| compound | symmetry | case | method | computed bandgap [eV] | expt. |
|---|---|---|---|---|---|
| KNa2ZnH5 | Immm | - | AM05 | 0.75 | - |
| Ga3Au2Y | P6/mmm | cell parameters taken from YRh2Ga3 | HSEsol | 0.00 | - |
| CaBa2F6 | Immm | - | PBE0 | 9.41 | - |
| MoAs2 | C2/m | under +4.5% shear between [001] and [010] | DFT-HSE06 | 0.00 | unstrained MoAs2 (C2/m): band gap = 0 eV (a metal, no gap) |